According to DFT (PBEsol), a neutral Zn-on-Cd antisite in CdHgZn2S4 [P3m1] (32-atom cell) has a calculated width of the largest electronic gap close to E_F of 0.706 eV and a calculated E_LUMO − E_HOMO of 0.706 eV.
At the DFT (PBE) level, the (11-20) surface of trigonal MgZnO2 [P3m1, trigonal] (thickness t = 4.9 Å) shows an E_vac − E_VBM of 5.7 eV.
At the DFT (r2SCAN) level, the (001) surface of monoclinic TiW [P2_1/m, monoclinic] (thickness t = 10.3 Å) shows a DOS within ~0.2 eV of E_F of 1.300 states/eV per atom.
At the DFT (PBE) level, titanium-site molybdenum in titanium(III) nitride (1 in every 16 substituted) shows a substitution energy of 3.1 eV.
According to DFT (r2SCAN), the (010) surface of monoclinic BaSnS2 [P2_1/c, monoclinic] (thickness t = 6.0 Å) has an average distance from each atom to its closest neighbor of 2.679 Å, a geometric slab thickness excluding atomic radii of 3.078 Å and a minimum distance between any two atoms of 2.527 Å.
At the optB88-vdW level, gallium-site tin in rhombohedral Sc2InGaN4 [R-3m, rhombohedral] (1 in every 4 substituted) shows a calculated width of the largest electronic gap close to E_F of 1.830 eV and a calculated E_LUMO − E_HOMO of 0.000 eV.
According to DFT (PBEsol), monoclinic BaSrHfZrO6 [Cm, monoclinic] has a mean Hf–neighbor distance (6 nearest neighbors) of 2.074 Å and a mean Zr–neighbor distance (6 nearest neighbors) of 2.094 Å.
At the DFT (PBEsol) level, the (11-20) surface of hexagonal GdZnSi [P-6m2, hexagonal] (thickness t = 10.2 Å) shows a surface energy of 1.6 J m-2.
At the PBE+D3(BJ) level, the (001) surface of tetragonal zinc monosulfide [P4_2/mnm, tetragonal] (thickness t = 11.4 Å) (remark: doubtful: it includes the strain energy of another functional's geometry) shows a surface energy of 0.7 J m-2.
According to DFT (PBEsol), hexagonal AuCu3 [P-6m2, hexagonal] has a single-crystal elastic constant C33 of 248.5 GPa and a single-crystal elastic constant C44 of 40.73 GPa.
At the PET-OMat-S (machine-learned potential) level, selenium-site tellurium (site 1 of 3) in trigonal WMoSSe3 [P3m1, trigonal] (1 in every 12 substituted) (remark: doubtful: it includes the strain energy of another functional's geometry) shows a substitution energy of 0.7 eV.
According to DFT (LDA), a sheet of orthorhombic Sn2AsBr [Pmn2_1, orthorhombic] (layer number N = 1) (remark: doubtful: it includes the strain energy of another functional's geometry) has an E_form of -0.4 eV atom⁻¹.
At the DFT (PBE) level, the (11-20) surface of rhombohedral YSc2AlN4 [R3m, rhombohedral] (thickness t = 8.0 Å) shows a CBM depth below vacuum of 2.0 eV.
According to PET-OMat-S (machine-learned potential), cubic Li4Zn4AsP3 [P-43m, cubic] has an average volume per atom of 16 A^3/atom.
At the MACE-MPA-0 (machine-learned potential) level, monoclinic HfSi2O6 [C2, monoclinic] shows an average volume per atom of 16 A^3/atom.
According to r²SCAN+rVV10, hafnium-site scandium in trigonal HfSnS4 [P3m1, trigonal] (1 in every 4 substituted) (remark: doubtful: it includes the strain energy of another functional's geometry) has a substitution energy of 0.8 eV.